Simulation summary

LiEuUF8 (space group I-4) was studied in HSE06, where its theoretical VBM–CBM gap equals 1.0 eV.

Within r2SCAN+U shifted to the HSE06 gap, HfFeF6 (space group No. 71) is found to have a refractive index along the a axis at 589 nm of 1.45, a RI at 589 nm (along b) of 1.45 and a refractive index nc at 589 nm of 1.46.

Within HSE06, C13H11CuNO4 (space group Cc) is found to have a largest sphere-integrated Cu moment magnitude of 0.73 μB.

LaNbRuGe2 (space group I-4m2) was studied in r²SCAN, where its ε″ (interband, 0.5 eV) equals 36, its ε″ (interband, 0.75 eV) equals 34, its ε″ (interband, 1 eV) equals 29, its ε″ (interband, 1.25 eV) equals 22, its ε″ (interband, 1.5 eV) equals 21 and its ε″ (interband, 2 eV) equals 19.